DFT results

Crystal & Space group & System & Functional & Remark & Result \\
\hline
rhombohedral Pd$_3$SeS$_5$ & R3, no. 146 & on the lattice of Pt3SeS5 & r²SCAN+D3(BJ) & - & near-Fermi-level density of states (DOS, window half-width ≈ 0.2 eV) 0.201 states/eV per atom \\
monoclinic Hf$_2$WAl$_2$Ga & C2/m, no. 12 & +4.5% shear strain between [001] and [010] & r²SCAN+SOC & - & near-Fermi-level density of states (DOS, window half-width ≈ 0.2 eV) 0.558 states/eV per atom \\
CaAs & P63/mmc & started as NiAs type & MS-PBEl & - & near-Fermi-level density of states (DOS, window half-width ≈ 0.2 eV) 0.755 states/eV per atom; avg. Fermi velocity v$_F$ 4.752 10⁵ m/s; E − E(P$\bar{6}$2m) 343.4 meV per atom \\
tetragonal Ag$_5$Au$_2$ & I4/mmm, no. 139 & -1% biaxial strain in the (100) plane & r²SCAN & doubtful: the k-mesh, or the interpolation on it, may be too coarse & near-Fermi-level density of states (DOS, window half-width ≈ 0.2 eV) 0.230 states/eV per atom \\
La2Pd3CuGa4 & P-4m2 & -2.4% uniaxial strain along [100], other dimensions held & GGA-PBEsol & doubtful & near-Fermi-level density of states (DOS, window half-width ≈ 0.2 eV) 0.613 states/eV per atom; E$_{strain}$ 5.773 meV per atom \\
orthorhombic Hf$_3$TiCr$_2$Si$_4$ & Amm2, no. 38 & +1% uniaxial strain along [100] & r²SCAN & - & near-Fermi-level density of states (DOS, window half-width ≈ 0.2 eV) 0.475 states/eV per atom; E$_{strain}$ 0.963 meV per atom; longitudinal stress in uniaxial tension (+) or compression (−) 1.986 GPa \\
hexagonal Ta$_2$Rh$_2$GaAl & P$\bar{6}$m2, no. 187 & - & r²SCAN & - & near-Fermi-level density of states (DOS, window half-width ≈ 0.2 eV) 0.498 states/eV per atom \\
tetragonal RhAu$_8$ & I4/mmm, no. 139 & +1.5% uniaxial strain along [001] & GGA-PBEsol & - & near-Fermi-level density of states (DOS, window half-width ≈ 0.2 eV) 0.483 states/eV per atom; E$_{strain}$ 0.237 meV per atom; longitudinal stress in uniaxial tension (+) or compression (−) 0.612 GPa \\
cubic VMo$_3$ & Fm$\bar{3}$m, no. 225 & at 5 GPa & WC & - & near-Fermi-level density of states (DOS, window half-width ≈ 0.2 eV) 0.535 states/eV per atom; avg. Fermi velocity v$_F$ 6.471 10⁵ m/s \\
hexagonal Nb$_2$VC & P6$_3$/mmc, no. 194 & - & optB86b-vdW & - & near-Fermi-level density of states (DOS, window half-width ≈ 0.2 eV) 0.929 states/eV per atom; spin polarization near the Fermi level 9.04 %; maximum local spin moment 1.336 μB \\
rhombohedral Pt$_4$Ag$_3$ & R3, no. 146 & - & r²SCAN-L & - & near-Fermi-level density of states (DOS, window half-width ≈ 0.2 eV) 0.706 states/eV per atom \\
orthorhombic C$_2$Si$_3$ & Imma, no. 74 & - & GFN1-xTB (tight binding) & - & near-Fermi-level density of states (DOS, window half-width ≈ 0.2 eV) 0.211 states/eV per atom \\
Fe3PtNi2 & P3m1 & - & LDA & - & near-Fermi-level density of states (DOS, window half-width ≈ 0.2 eV) 1.459 states/eV per atom; spin polarization near the Fermi level -41.18 %; maximum local spin moment 2.566 μB; orbital magnetic moment of the most magnetic element 0.076 μB \\
hexagonal BaTiSe$_3$ & - & - & r²SCAN & doubtful & near-Fermi-level density of states (DOS, window half-width ≈ 0.2 eV) 0.272 states/eV per atom \\
rhombohedral Ta$_2$W$_3$Nb$_2$ & R$\bar{3}$m, no. 166 & - & HSE & - & near-Fermi-level density of states (DOS, window half-width ≈ 0.2 eV) 0.734 states/eV per atom; Hill shear modulus 54.05 GPa; Young's modulus (Voigt–Reuss–Hill average) 151.1 GPa; C11 313.5 GPa; C12 206.8 GPa; C13 222.2 GPa \\
D0a MoNi$_3$ & - & +1.6% biaxial strain in the (001) plane & HSEsol & - & near-Fermi-level density of states (DOS, window half-width ≈ 0.2 eV) 0.448 states/eV per atom; E$_{strain}$ 7.875 meV per atom; average in-plane stress (tensile positive) 7.200 GPa \\
PtTe2 & P-3m1 & +2% biaxial strain in the (0001) plane, other dimensions held & OFR2 & - & near-Fermi-level density of states (DOS, window half-width ≈ 0.2 eV) 0.416 states/eV per atom; avg. Fermi velocity v$_F$ 4.986 10⁵ m/s; E$_{strain}$ 12.66 meV per atom; average in-plane stress (tensile positive) 3.919 GPa \\
tetragonal CsRbCd$_2$Bi$_2$ & P4mm, no. 99 & - & vdW-DF3-opt1 & - & near-Fermi-level density of states (DOS, window half-width ≈ 0.2 eV) 0.135 states/eV per atom \\
monoclinic LiScZrCoCu$_2$Al$_3$ & Pm, no. 6 & - & BEEF-vdW & - & near-Fermi-level density of states (DOS, window half-width ≈ 0.2 eV) 0.772 states/eV per atom \\
cubic UNi$_4$In & F$\bar{4}$3m, no. 216 & +1% uniaxial strain along [110] & GGA-PBEsol & - & near-Fermi-level density of states (DOS, window half-width ≈ 0.2 eV) 1.523 states/eV per atom; spin polarization near the Fermi level 28.71 %; maximum local spin moment 0.283 μB; E$_{strain}$ 0.798 meV per atom; longitudinal stress in uniaxial tension (+) or compression (−) 1.691 GPa \\
Lu2SbBi & R-3m & - & rSCAN & - & near-Fermi-level density of states (DOS, window half-width ≈ 0.2 eV) 0.124 states/eV per atom \\
Y6Sc2O & Fm-3m & - & LDA & - & near-Fermi-level density of states (DOS, window half-width ≈ 0.2 eV) 1.329 states/eV per atom \\
tetragonal Au$_7$Ni & I4/mmm, no. 139 & - & r²SCAN & - & near-Fermi-level density of states (DOS, window half-width ≈ 0.2 eV) 0.407 states/eV per atom \\
orthorhombic SnSi$_5$C$_2$ & Pmm2, no. 25 & +1.8% shear strain between [010] and [100] & vdW-DF-cx & - & near-Fermi-level density of states (DOS, window half-width ≈ 0.2 eV) 0.287 states/eV per atom; E$_{strain}$ 0.894 meV per atom; shear stress 1.064 GPa \\